According to r2SCAN+U+rVV10, the bismuth copper oxide Bi3CuO5 (space group #11) has a ρ of 8.39 g cm⁻³ and a decomposition energy ΔEd (compound minus competing phases) of 103 meV/atom. According to DFT (r2SCAN), intermetallic Hf2OsTl (space group #123) has a ρ of 15.62 g cm⁻³, an atomization energy per atom of 6.02 eV/atom and a total density of states (TDOS) at EF of 0.722 per eV per atom. According to r2SCAN+rVV10, orthorhombic MgB12C2 has a ρ of 2.73 g cm⁻³, a decomposition energy ΔEd (compound minus competing phases) of -40 meV/atom and an atomization energy per atom of 6.39 eV/atom. At the DFT (r2SCAN) level, Ta3Si2B4 (space group #71) shows a ρ of 11.02 g cm⁻³, an atomization energy per atom of 7.04 eV/atom and a total density of states (TDOS) at EF of 0.222 per eV per atom. At the r2SCAN+U level, Cu3Ta4O12 (space group C2/m) shows a ρ of 6.67 g cm⁻³ and a decomposition energy ΔEd (compound minus competing phases) of 92 meV/atom. At the DFT (r2SCAN) level, intermetallic Ti7Al13 (space group #47) shows a ρ of 3.60 g cm⁻³, a decomposition energy ΔEd (compound minus competing phases) of 41 meV/atom, an atomization energy per atom of 4.40 eV/atom and a total density of states (TDOS) at EF of 0.41 per eV per atom. At the DFT (PBEsol) level, the barium silver aluminum silicide BaAgAl4Si2 (space group #166) shows a ρ of 3.94 g cm⁻³, a decomposition energy ΔEd (compound minus competing phases) of 34 meV/atom and a total density of states (TDOS) at EF of 0.25 per eV per atom. According to r2SCAN+rVV10, K3SbO (space group #156) has a ρ of 2.69 g cm⁻³, a decomposition energy ΔEd (compound minus competing phases) of 64 meV/atom and an atomization energy per atom of 2.71 eV/atom. At the DFT (r2SCAN) level, Ta6Ir2Pt5Sn7 (space group P1) shows a ρ of 12.99 g cm⁻³, a decomposition energy ΔEd (compound minus competing phases) of -1 meV/atom and an atomization energy per atom of 6.20 eV/atom. At the DFT (r2SCAN) level, the potassium molybdenum oxide KMo2O5 (space group #10) shows a ρ of 5.49 g cm⁻³, a decomposition energy ΔEd (compound minus competing phases) of 45 meV/atom, an atomization energy per atom of 5.43 eV/atom and a total density of states (TDOS) at EF of 0.22 per eV per atom. According to DFT (r2SCAN), the magnesium cadmium arsenide Mg2CdAs2 (space group #164) has a ρ of 4.71 g cm⁻³, a decomposition energy ΔEd (compound minus competing phases) of 72 meV/atom and an atomization energy per atom of 2.56 eV/atom. At the DFT (r2SCAN) level, Ni2Pt6Si8H (space group #1) (non-spin-polarized) shows a ρ of 10.69 g cm⁻³ and a total density of states (TDOS) at EF of 0.261 per eV per atom. At the DFT (r2SCAN) level, intermetallic ZrTiCo2 (space group #225) shows a ρ of 7.12 g cm⁻³, a decomposition energy ΔEd (compound minus competing phases) of 40 meV/atom, an atomization energy per atom of 5.28 eV/atom and a total density of states (TDOS) at EF of 0.54 per eV per atom. According to DFT (r2SCAN), the zinc indium tin phosphide ZnIn2SnP4 (space group #121) has a ρ of 4.62 g cm⁻³, a decomposition energy ΔEd (compound minus competing phases) of 7 meV/atom and an atomization energy per atom of 3.20 eV/atom. According to DFT (r2SCAN), BaCaSc6Au8Ge8 (space group P3) has a ρ of 8.92 g cm⁻³, a decomposition energy ΔEd (compound minus competing phases) of 52 meV/atom, an atomization energy per atom of 4.35 eV/atom and a total density of states (TDOS) at EF of 0.22 per eV per atom. At the r2SCAN+rVV10 level, the magnesium tin iodide Mg2SnI6 (space group #160) shows a ρ of 4.69 g cm⁻³, a decomposition energy ΔEd (compound minus competing phases) of 12 meV/atom and an atomization energy per atom of 2.73 eV/atom. At the DFT (r2SCAN) level, the aluminum oxide Al13O20 (space group #12) shows a ρ of 3.52 g cm⁻³, a decomposition energy ΔEd (compound minus competing phases) of 55 meV/atom, an atomization energy per atom of 6.34 eV/atom and a total density of states (TDOS) at EF of 0.13 per eV per atom. According to DFT (r2SCAN), MnNi3Sn2 (space group P-3m1) has a ρ of 9.05 g cm⁻³, a decomposition energy ΔEd (compound minus competing phases) of 74 meV/atom, an atomization energy per atom of 4.12 eV/atom and a total density of states (TDOS) at EF of 0.39 per eV per atom. At the DFT (r2SCAN) level, PdAgAu (space group Imm2) shows a ρ of 13.82 g cm⁻³, a decomposition energy ΔEd (compound minus competing phases) of 4 meV/atom, an atomization energy per atom of 3.58 eV/atom and a total density of states (TDOS) at EF of 0.28 per eV per atom. According to DFT (r2SCAN), the lanthanum scandium titanium oxide La5Sc3Ti3O18 (space group #2) has a ρ of 5.57 g cm⁻³, a decomposition energy ΔEd (compound minus competing phases) of 29 meV/atom and an atomization energy per atom of 7.04 eV/atom. According to DFT (r2SCAN), CuBeAlSiPN5 (space group #20) has a ρ of 4.12 g cm⁻³, a decomposition energy ΔEd (compound minus competing phases) of 85 meV/atom and an atomization energy per atom of 5.30 eV/atom. At the r2SCAN+U level, the rubidium lanthanum copper oxide RbLa7Cu16O32 (space group #3) shows a ρ of 6.29 g cm⁻³ and a decomposition energy ΔEd (compound minus competing phases) of 28 meV/atom. At the DFT (r2SCAN) level, the scandium magnesium ruthenium arsenide Sc4MgRu6As6 (space group #229) shows a ρ of 7.55 g cm⁻³, a decomposition energy ΔEd (compound minus competing phases) of 99 meV/atom, an atomization energy per atom of 5.08 eV/atom and a total density of states (TDOS) at EF of 0.48 per eV per atom. According to DFT (r2SCAN), intermetallic MgNiGa5 (space group #123) has a ρ of 6.30 g cm⁻³, a decomposition energy ΔEd (compound minus competing phases) of 68 meV/atom, an atomization energy per atom of 3.09 eV/atom and a total density of states (TDOS) at EF of 0.30 per eV per atom. At the DFT (r2SCAN) level, BiAlTeO6 (space group #163) shows a ρ of 6.81 g cm⁻³, a decomposition energy ΔEd (compound minus competing phases) of -12 meV/atom and an atomization energy per atom of 4.63 eV/atom. According to r2SCAN+rVV10, the rubidium dysprosium telluride RbDyTe2 (space group #166) has a ρ of 5.71 g cm⁻³ and a decomposition energy ΔEd (compound minus competing phases) of -154 meV/atom. According to DFT (r2SCAN), the gadolinium copper gallium oxide Gd8CuGa7O24 (space group #14) has a ρ of 8.12 g cm⁻³, a decomposition energy ΔEd (compound minus competing phases) of 31 meV/atom and an atomization energy per atom of 5.94 eV/atom. According to DFT (r2SCAN), Na2CdSiO4 (space group #7) has a ρ of 3.80 g cm⁻³, a decomposition energy ΔEd (compound minus competing phases) of 5 meV/atom and an atomization energy per atom of 4.62 eV/atom. At the DFT (PBEsol) level, intermetallic Li3Ni2 (space group #166) shows a ρ of 3.78 g cm⁻³, a decomposition energy ΔEd (compound minus competing phases) of 65 meV/atom and a total density of states (TDOS) at EF of 0.58 per eV per atom. According to DFT (r2SCAN), the vanadium nickel boride VNiB3 (space group #141) has a ρ of 6.03 g cm⁻³, a decomposition energy ΔEd (compound minus competing phases) of -3 meV/atom, an atomization energy per atom of 6.15 eV/atom and a total density of states (TDOS) at EF of 0.38 per eV per atom. According to r2SCAN+rVV10, Na2GeS3 (space group P21/c) has a ρ of 2.61 g cm⁻³, a decomposition energy ΔEd (compound minus competing phases) of -10 meV/atom and an atomization energy per atom of 3.59 eV/atom. Experimentally, Na2GeS3 (P21/c) has a density of 2.51 g/cm³ (monoclinic). According to r2SCAN+rVV10, WSi2N4 (space group #160) has a ρ of 6.82 g cm⁻³, a decomposition energy ΔEd (compound minus competing phases) of 29 meV/atom and an atomization energy per atom of 6.45 eV/atom.